First-principles data

Pd$_{4}$Au$_{3}$Zn(100) [No. 139] | r²SCAN (remark: on (100), S next to Au and Pd, H to Pd) | kinetic barrier to dissociation of surface-bound H$_{2}$S with the r2SCAN meta-GGA: 0.31 eV | r2SCAN TS energy for H$_{2}$S dissociation relative to the gas-phase molecule and clean surface: -0.525 eV | r2SCAN energy of H$_{2}$S fragments coadsorbed on neighboring sites: -1.36 eV
FePt$_{5}$(131) [No. 65] | r²SCAN (remark: on (131), next to Pt) | kinetic barrier to dissociation of surface-bound H$_{2}$S with the r2SCAN meta-GGA: 0.11 eV | r2SCAN energy of H$_{2}$S fragments coadsorbed on neighboring sites: -1.39 eV | r2SCAN TS energy for H$_{2}$S dissociation relative to the gas-phase molecule and clean surface: -0.719 eV
NbPd$_{6}$Zn(001) [No. 123] | r²SCAN (remark: on the Pd side of (001), next to Pd) | kinetic barrier to dissociation of surface-bound H$_{2}$S with the r2SCAN meta-GGA: 0.11 eV | r2SCAN energy of H$_{2}$S fragments coadsorbed on neighboring sites: -1.67 eV | r2SCAN TS energy for H$_{2}$S dissociation relative to the gas-phase molecule and clean surface: -0.539 eV
ZrPd4Au4 [I4/mmm], (110) surface | r²SCAN (remark: on (110), next to Pd) | kinetic barrier to dissociation of surface-bound H$_{2}$S with the r2SCAN meta-GGA: 0.33 eV | r2SCAN TS energy for H$_{2}$S dissociation relative to the gas-phase molecule and clean surface: -0.188 eV
PrPdHg$_{5}$(001) [No. 123] | r²SCAN (remark: on (001), nearest to Pd) | kinetic barrier to dissociation of surface-bound H$_{2}$S with the r2SCAN meta-GGA: 0.62 eV | H$_{2}$S dissociation barrier starting from the gas-phase molecule at the r2SCAN level: 0.27 eV | r2SCAN energy of H$_{2}$S fragments coadsorbed on neighboring sites: -0.18 eV | r2SCAN TS energy for H$_{2}$S dissociation relative to the gas-phase molecule and clean surface: 0.266 eV
kotulskite (PdTe) [P63/mmc], (10-10) surface | r²SCAN (remark: on (10−10), next to Pd) | kinetic barrier to dissociation of surface-bound H$_{2}$S with the r2SCAN meta-GGA: 0.86 eV | H$_{2}$S dissociation barrier starting from the gas-phase molecule at the r2SCAN level: 0.72 eV | r2SCAN TS energy for H$_{2}$S dissociation relative to the gas-phase molecule and clean surface: 0.722 eV
Ti$_{3}$Pd(211) [No. 223] | r²SCAN (remark: on (211), nearest to Ti) | kinetic barrier to dissociation of surface-bound H$_{2}$S with the r2SCAN meta-GGA: 0.13 eV | r2SCAN TS energy for H$_{2}$S dissociation relative to the gas-phase molecule and clean surface: -0.963 eV